DFT results

| crystal | system | method | remark | E_B(Hf 4f7/2) (adsorbate-free surface E_vac = 0, calibrated to one experimental line) [eV] |
|---|---|---|---|---|
| bare monoclinic-phase HfO2 (001) substrate | surface Hf atom (bonded to 6 O; 0.8 Å below the adsorbate-free surface's top heavy atom) beside intact adsorbed AlMe2(OiPr), surface coverage 0.95 nm⁻² | PBEsol ΔSCF on r2SCAN+rVV10 geometries | its lab check passed, but had no case like this; the surface is metastable, as it has a lower form; its calibration, in a metal, may not carry over; at best metastable, as a reacted form is lower; a bond of the surface opens; less sure for a transition metal in a compound | 21.75 |